First-principles data

A (110)-oriented surface of LiSn (P2/m, no. 10) (10.8 Å film) was studied in SevenNet-l3i5 (machine-learned potential), where its surface energy per unit area equals 0.31 J/m².
WMoSi4 (C2/m) was studied in PET-MAD-S 1.6 (machine-learned potential), where its ΔHf equals -0.39 eV per atom.
Within PBEsol, In2AlGaAs3Sb (Pmm2) is found to have a calculated density of 5.218 g/cm3, an average nearest-neighbour interatomic distance of 2.543 Å, a lattice parameter a of 4.236 Å, a unit-cell edge length b of 8.454 Å, a cell length c of 5.978 Å and a mean interatomic distance between gallium and its 4 nearest neighbouring atoms of 2.560 Å.
Within LDA, a Zn atom occupying an In lattice site in chalcopyrite CuInSe2 (I-42d, no. 122) (1 in 8) is found to have a calculated energy separation between the highest filled and lowest empty states of 0.000 eV.
A neutral native Te interstitial in chalcopyrite CuGaTe2 (32-atom cell) was studied in PBE, where its maximum change in position of a host atom equals 1.376 Å.
TiNi3Al2 (P-3m1, no. 164) was studied in PET-OMat-S (machine-learned potential), where its cell volume per atom equals 12.5 Å^3/atom.
A (11-20)-oriented surface of InGa3P4 (P3m1, no. 156) (5.9 Å film) was studied in SevenNet-0 (machine-learned potential), where its surface energy per unit area equals 0.57 J/m².
A (100)-oriented surface of Cd2SSe (P4/nmm, no. 129) (4.0 Å film) was studied in PBEsol, where its IP equals 5.13 eV.